Calculations on C5H7N11O6 (#2) (at 2 GPa) with TM (remark: doubtful) yield a mean electron mass of 5.28 m_e.

With HSE06, we obtain for Sb7AlN4P4 (#156) (remark: doubtful: the smearing may have much effect on the result) a calculated band gap of 0.23 eV.

With GGA-PBEsol, we obtain for Cd2Ga2Sn3 (#1) a density of states within about 0.4 eV of the Fermi level of 0.437 states/eV per atom and an energy relative to the P-1 order with 50% unlike pairs of 2.378 meV/atom.

With r²SCAN, we obtain for CoPdAs (#129) a density of states within about 0.2 eV of the Fermi level of 0.198 states/eV per atom.

With GGA-PBEsol, we obtain for Ca4MgTe5 (#166) (at 6 GPa) a hole mass (harmonic mean over directions) of 0.302 m_e.

Calculations on CaLu2ZrO6 (#146) with r²SCAN (remark: doubtful) yield a hole mass (harmonic mean over directions) of 3.436 m_e.

Calculations on Al5PtCo2 (#139) with r²SCAN yield a bulk modulus of 163 GPa.

Calculations on WNb2Pt (#38) with r²SCAN yield a calculated band gap of 0.00 eV.

With HSE06, we obtain for SbGaO2Se (#99) (+1.5% biaxial strain in the (001) plane) a lattice constant a of 3.806 Å, a lattice constant c of 5.754 Å, a density of 6.025 g/cm³, a mean distance to the nearest neighbour of 2.143 Å, a shortest distance from Ga to its first shell of neighbours of 2.031 Å and a longest distance from Ga to its first shell of neighbours of 2.031 Å.

Calculations on BaZnGe2O6 (#148) (on the lattice of SrZnGe2O6) with mTASK yield a hole mass (harmonic mean over directions) of 1.905 m_e.

Calculations on C4Cl3CoO4Sn (#146) with MACE-MPA-0+D3(BJ) (machine-learned potential) yield a lowest optical phonon at the zone centre (negative if imaginary) of 27.66 cm⁻¹.

Calculations on SrMgZn2Ga2 (#164) with GGA-PBEsol yield an energy of formation of -0.30 eV/atom.